DFT results

Task: estimate the HSE06 result for interstitial vanadium (V, which isn't a vacancy) in diamond cubic Si (Fd-3m) (in the lowest form on its migration path) (remark: the same calculation in r2SCAN missed its lab check).
Answer: isotropic elastic dipole in charge state +2 with the Fermi level at the VBM (positive for lattice expansion) 5.2 eV

Q: What does HSE06 give for an oxygen monovacancy (V<sub>O</sub>) in MgO (magnesia) (in its lowest form at each charge) (remark: not checked against measurements)?
A: The isotropic elastic dipole in charge state +2 with the Fermi level at the VBM (positive for lattice expansion) is 6.4 eV.

Task: estimate the DD-r2SCAN result for a vanadium substitutional on silicon in zinc-blende Si<sub>0.5</sub>Ge<sub>0.5</sub> (an ordered alloy, in its lowest form at each charge) (remark: not checked against measurements).
Answer: isotropic elastic dipole in charge state -1 with the Fermi level at the VBM (positive for lattice expansion) 3.6 eV

Q: What does HSEsol give for cobalt at a substitutional site (Co<sub>Ge</sub>) in Ge (germanium) (in its lowest form at each charge)?
A: The isotropic elastic dipole in charge state -2 with the Fermi level at the VBM (positive for lattice expansion) is -0.1 eV.

Q: What does PBEsol give for a copper substitutional on cobalt (Cu<sub>Co</sub>) in CaF2-type cobalt disilicide (remark: not checked against measurements)?
A: The diagonal component of the isotropic elastic dipole tensor, P<sub>11</sub> = P<sub>22</sub> = P<sub>33</sub> (positive for lattice expansion) is 3.9 eV.

Task: estimate the r2SCAN result for a molybdenum substitutional on nickel (Mo<sub>Ni</sub>) in B2 nickel monoaluminide (Pm-3m) (remark: not checked against measurements).
Answer: diagonal component of the isotropic elastic dipole tensor, P<sub>11</sub> = P<sub>22</sub> = P<sub>33</sub> (positive for lattice expansion) 8.9 eV

Q: What does r2SCAN give for a molybdenum substitutional on silicon (Mo<sub>Si</sub>) in beta-carborundum (in its lowest form at each charge) (remark: not checked against measurements)?
A: The isotropic elastic dipole in charge state +2 with the Fermi level at the VBM (positive for lattice expansion) is 7.6 eV.

Q: What does r2SCAN give for tin at a substitutional site (Sn<sub>Al</sub>) in Al (aluminium) (remark: the same calculation in PBEsol missed its lab check)?
A: The diagonal component of the isotropic elastic dipole tensor, P<sub>11</sub> = P<sub>22</sub> = P<sub>33</sub> (positive for lattice expansion) is 6.3 eV.

Q: What does r2SCAN give for F on N's site in rock-salt TiN (Fm-3m) (remark: not checked against measurements)?
A: The diagonal component of the isotropic elastic dipole tensor, P<sub>11</sub> = P<sub>22</sub> = P<sub>33</sub> (positive for lattice expansion) is 8.1 eV.

Q: What does RPBE give for an iron substitutional on aluminum (Fe<sub>Al</sub>) in B2 ruthenium monoaluminide (remark: not checked against measurements)?
A: The diagonal component of the isotropic elastic dipole tensor, P<sub>11</sub> = P<sub>22</sub> = P<sub>33</sub> (positive for lattice expansion) is -1.6 eV.

Q: What does RPBE give for titanium at a substitutional site (Ti<sub>Rh</sub>) in Rh (metallic rhodium) (remark: the same calculation in PBEsol missed its lab check)?
A: The diagonal component of the isotropic elastic dipole tensor, P<sub>11</sub> = P<sub>22</sub> = P<sub>33</sub> (positive for lattice expansion) is 1.7 eV.

Task: estimate the r2SCAN result for a cobalt substitutional on titanium (Co<sub>Ti</sub>) in rock-salt titanium monocarbide (remark: not checked against measurements).
Answer: diagonal component of the isotropic elastic dipole tensor, P<sub>11</sub> = P<sub>22</sub> = P<sub>33</sub> (positive for lattice expansion) -6.2 eV